At the HSE06 on r2SCAN geometries level, a Ga atom (bonded to 4 O at 1.83 to 1.90 Å) in a-GaZnO (Ga:Zn = 1:1) (undefected host, quenched structure no. 3) (remark: such values missed their lab check; a learned potential made the glass) shows a ⁷¹Ga QCC (C_Q) of 21.7 MHz.
At the ωB97M-V//r2SCAN+rVV10 level, the reaction Hf* + 4 F* + 2 H2(g) → Hf vacancy + HfH2F2(g) + 2 HF(g) at a top Hf atom (originally bonded to 6 F; already out on the surface, 6.3 Å from its lattice site) on surface-fluorinated monoclinic HfO2(-111) (F coverage: 18.3 atoms/nm²) (1.31 nm² supercell with the surface rebuilt) (remark: r2SCAN+rVV10 missed its lab check on which materials etch; the surface has many rebuilt forms, and lower ones may exist; the surface is metastable, as it has a lower form) shows a ΔE_rxn per atom removed (overall reaction) of 6.78 eV.
At the harmonic transition-state theory on RPBE//rev-vdW-DF2 level, dissociation of adsorbed Si3H8 into SiH3SiHSiH3* and H* on the Co/Si-terminated (100) surface of CoSi at an EtCp precoverage of 1.9 nm⁻² (in-plane cell area 1.56 nm²) (remark: the barrier may be too high, as the path starts above the reactants' lowest state) shows a log10 of the backward rate constant in site⁻¹ s⁻¹ at 300 °C and unit coverages of 4.9 and a common logarithm of the reaction probability per surface collision from the gas phase at 300 °C, layer blocking not included of -0.7.
According to r2SCAN+rVV10, the etch step (*O)HfF3 + H2O(g) → *OH + HfF3(OH)(g) (H2O breaking the last Hf-O back bond; once the site has reacted with 2 HF; Hf in place of the reacting Si atom; the site also has a dative bond to *OH) on hydroxylated (101) face of α-cristobalite (SiO2) bearing 4.9 Q³ silanols per nm² (simulation cell of 1.63 nm²) (remark: the reference surface relaxed to a lower form) has a pre-reaction highest occupied energy level of the slab with respect to vacuum of -8.51 eV, a position of the slab's lowest empty level prior to reaction, with the vacuum level set to zero of -1.92 eV, a highest occupied energy level of the slab relative to vacuum after the reaction step and removal of any gaseous product of -8.13 eV and a bottom of the slab's unoccupied states relative to vacuum at the end of the step, with any evolved gas removed of -1.61 eV.
At the r2SCAN+rVV10 level, the reaction O-H* + BBr3 → O-BBr2* + HBr (first ligand exchange) on hydroxylated monoclinic-phase HfO2(-111) at 2.3 terminal plus 2.3 bridging OH per nm² (in-plane supercell area of 1.31 nm²) (remark: the saddle covers only a later part of the step; charges from the smooth valence density) shows a transition-state Bader charge of the reacting boron atom of 1.92 e and a transition-state Bader charge of the reacting bromine atom of -0.66 e.
According to PBEsol, wurtzite GaN doped with 8.33% In on the cation sites ((0001) film, +2% biaxial strain, one Ga44In4N48 SQS, lowest-barrier unconstrained switching path found, 48 f.u.) (remark: not checked against measurements) has an activation barrier for ferroelectric switching of 100.1 meV per formula unit.
At the r2SCAN+rVV10 level, the band of the C-H stretch of CH3 bonded to N (the higher in wavenumber of 2 such; 2 modes per cell) at the reacting site before the step NMe2* → NMe* + CH3* (earlier: NMe2 is adsorbed alone) on uncovered (110) face of molybdenum (in-plane cell area of 1.1 nm²) (remark: such values missed their lab check in r2SCAN+rVV10) shows a harmonic band position averaged over modes with intensities as weights of 2980 cm-1, a band position with Morse anharmonic correction of 2827 cm-1 and a harmonic frequency with H replaced by D of 2186 cm-1.
At the rev-vdW-DF2//r2SCAN+rVV10 level, the etch step *Ga + *OH + HCl(g) + H2O(g) → *Ga-Cl + H2O(g) + H2O(g) (HCl turning OH into H2O, with H2O as the proton's relay) on GaN(0001) surface with 3/4 ML OH and 1/4 ML H2O atop the surface Ga atoms (surface area of 1.05 nm² per cell) (remark: not checked against measurements; the polar slab has an unscreened field; the surface is metastable, as it has a lower form) shows an initial-state coadsorption energy E_coads for both molecules (negative values indicate binding) of -1.02 eV, a ΔEr from isolated reactants to desorbed products of -0.53 eV, a ΔE (separated reactants → separated products, best site) of -0.57 eV, a final-state energy before desorption, relative to the separated reactants of -0.86 eV and a combined desorption energy of the two gas-phase products of 0.33 eV.
At the HSE06 ΔSCF on r2SCAN geometries level, an In atom (neighbours O at 2.03, 2.08, 2.14 and 2.51 Å; H at 1.78 Å; nearest metal Zn at 2.94 Å; 1.78 Å from the defect) at an O vacancy holding one H (charge +1; as H on metal; the missing O was bonded to 3 In; nearest metals In at 2.0 Å, In at 2.3 Å, In at 3.4 Å, In at 3.6 Å and In at 3.8 Å) in a-InZnO (In:Zn = 2:1) (remark: not checked against measurements; a learned potential made the glass; without the cell's charged background, about 0.2 eV higher per unit of positive charge) shows a core-electron binding energy shift ΔCEBE of In 3d from the In mean in the defect-free film of 0.34 eV.
At the rev-vdW-DF2 level, the reaction BH3* → BH2* + H* on Ir(111) precovered with 7.8 Cl per nm² (1.03 nm² cell) (remark: not checked against measurements; the layer rearranges into a higher form than its reference, and a lower one may exist; an adsorbed state may be short-lived; the search may have missed a lower arrangement of the layer) shows a reaction energy relative to isolated adsorbed species, without coadsorbate interactions of 0.12 eV.
According to LAK ΔSCF on r2SCAN geometries, an In atom (with a share of the trapped electrons; neighbours O at 2.19, 2.20, 2.21, 2.26 and 2.28 Å; nearest metal Zn at 2.82 Å; 6.67 Å from the defect) at interstitial H (charge -1; as a hydroxyl; nearest metals Zn at 2.7 Å, In at 2.7 Å, Zn at 2.8 Å, Zn at 3.1 Å and Zn at 3.1 Å) in a-InZnO (In:Zn = 1:2) (remark: not checked against measurements; a learned potential made the glass; it may ionize in a larger cell; metals trap two of the electrons, and in HSE06 such forms are almost never as stable as charge +1; includes a lasting rearrangement of the glass; without the cell's charged background, about 0.2 eV higher per unit of positive charge) has a core-electron binding energy shift ΔCEBE of In 3d from the In mean in the defect-free film of -0.41 eV.
According to r2SCAN, an O atom (bonded to 1 In and 3 Zn; 3.88 Å from the defect) at an O vacancy (charge 0; the missing O was bonded to 3 In and 1 Zn; nearest metals In at 1.8 Å, In at 2.0 Å, Zn at 2.5 Å, In at 2.7 Å and In at 3.5 Å) in a-InZnO (In:Zn = 1:3) (remark: not checked against measurements; a learned potential made the glass; it may ionize in a larger cell; with the core hole its sign may differ) has an O 1s binding energy shift in the initial-state approximation, relative to the O mean in the pristine film of -0.08 eV and an O 1s binding energy shift in the initial-state approximation, relative to the same atom without the defect of 0.03 eV.
According to r2SCAN, self-trapped holes (a peroxide at charge +2) in amorphous In-Ga oxide (In:Ga = 1:5) (localized within a few Å of an O site at the valence band maximum, originally coordinated by two Ga (1.85, 1.90 Å) and one In (2.23 Å), Fermi level at the CBM, referenced to the pristine film) (remark: a learned potential made the glass; not checked against measurements, and a related check on crystals missed; a single hole may be bound too weakly; one site in one model) has an energy of formation for charge state +1 of 2.09 eV.
According to PBEsol ΔSCF on r2SCAN geometries, the H_i-N_O associate in cubic scandium oxide (Ia-3) (charge 0, atom: N with 1 H at 1.03 Å, 4 Sc at 2.14 to 2.21 Å and 1 O at 2.76 Å, part of the defect) (remark: such values missed their lab check) has a N 1s binding energy minus that of nitrogen substituting for oxygen in charge state -1 of 1.59 eV.
According to r2SCAN, an O atom (bonded to 2 Ga and 2 Zn; to 1 In, 2 Ga and 1 Zn without the defect; 2.90 Å from the defect) at interstitial H (charge -1; as a hydroxyl; nearest metals Ga at 2.3 Å, Zn at 2.5 Å, Zn at 3.0 Å, In at 3.2 Å and Zn at 3.4 Å) in amorphous In-Ga-Zn oxide (In:Ga:Zn = 1:3:2) (remark: not checked against measurements; a learned potential made the glass; metals trap two of the electrons, and in HSE06 such forms are almost never as stable as charge +1; without the cell's charged background, about 0.2 eV higher per unit of positive charge; with the core hole its sign may differ) has an O 1s binding energy shift in the initial-state approximation, relative to the O mean in the pristine film of 0.10 eV and an O 1s binding energy shift in the initial-state approximation, relative to the same atom without the defect of 0.24 eV.
According to PBEsol on rescaled r2SCAN geometries, a freestanding (112) thin film (t = 1.09 nm) of NbP (niobium phosphide) (I41md) (asymmetric slab of 10 atomic layers, ordered O adlayer (3.4 atoms/nm²) on the Nb-terminated top surface) (remark: not checked against measurements) has an adsorption energy per O atom relative to ½ O2 (negative = bound, no ZPE) of -4.15 eV.
According to harmonic transition-state theory on optB88-vdW//rev-vdW-DF2, adsorbed Ru(acac)2(CO)2 → adsorbed Ru(acac)(CO)2 + adsorbed acac on Ru(0001) pre-covered by Si at 12.6 nm⁻² (1.59 nm² cell, acac: acetylacetonate) (remark: the same calculation in rev-vdW-DF2 missed its lab check on clean surfaces' barriers; the layer has a lower arrangement that the search missed; the search may have missed a lower arrangement of the layer; the path may rise further; only an estimate, as no saddle converged; may be too fast, as any rise to the separated fragments isn't counted) has a log10 of the reaction probability per gas-surface collision at 300 °C of -3.1.
According to rev-vdW-DF2 with HSE06 band edges, a Sc_Al center in GaAl3P4 (P-43m) (ordered alloy, elemental reference states for all atomic chemical potentials) (remark: not checked against measurements) has an energy of defect formation with the Fermi level at the gap centre of 0.01 eV and a favoured charge state with the Fermi energy at the middle of the band gap of 0.00 e.
According to r2SCAN on HSE06 geometries, the Ta_Zr-N_O associate in monoclinic zirconia (P21/c) (q = -1, S = 1/2, 4-fold coordinated O site with a mean Zr–O distance of 2.21 Å, approximate C1 symmetry) has a spin population summed over all N atoms of 0.03 electrons, a spin population summed over all O atoms of 0.22 electrons, a spin population summed over all Ta atoms of 0.52 electrons and a spin population summed over all Zr atoms of 0.23 electrons.
At the HSE06-D3(BJ)//r2SCAN+rVV10 level, the ligand transfer F* + SiF3Cl → Cl* + SiF4, which hands Cl to a top Zn atom (originally bonded to 4 F and 1 O) on fluorinated (10-10) facet of wurtzite-phase ZnO carrying 11.9 F per square nanometre (surface area of 1.34 nm² per cell) (remark: r2SCAN+rVV10 missed its lab check on barriers; a higher saddle may lie on the way; other bonds change too; the saddle covers only a later part of the step; the saddle may be that of another motion; the surface is metastable, as it has a lower form) shows a ΔE‡ from an intermediate of 0.58 eV and an apparent activation barrier relative to the separated reactants of -0.14 eV.
According to r2SCAN-D4//ωB97X-D3(BJ), the gas-phase dissociative electron attachment e⁻ + MgPhCl → MgCl + Ph⁻ (remark: not checked against measurements) has an Eth (thermochemical, 0 K) of 1.91 eV.
According to rev-vdW-DF2, CH2CH* → CH2* + CH* on Si/Ti-terminated Ti5Si3(0001) (remark: not checked against measurements; the program warned about an electronic state) has a reaction energy relative to isolated adsorbed species, without coadsorbate interactions of -0.42 eV.
According to PBEsol on HSE06 geometries, Y on Al's site next to Y on Al's site in wurtzite AlN (P63mc) (charge -1, spin 1/2, about Cs symmetry, nucleus: Al with 4 N at 1.82 to 1.91 Å, 3.13 Å from the atom with the most spin, mean of 2 alike) (remark: the isotropic part lacks core polarization) has a ²⁷Al isotropic hyperfine coupling constant of 30.1 MHz and a ²⁷Al dipolar hyperfine coupling b (A∥ = a_iso + 2b) of 0.70 MHz.
According to r2SCAN, an added Pd atom in a-Ta40W35Si25 (inserted into the largest voids, then relaxed, average over sites) (remark: a learned potential made the glass) has a QTAIM charge of Pd at the equilibrium position of -1.27 e, a Bader atomic volume of Pd in the relaxed resting position of 17.7 Å3, a magnetic moment on Pd at its relaxed site of 0 μB and a nearest-neighbor distance of Pd in the relaxed structure of 2.36 Å.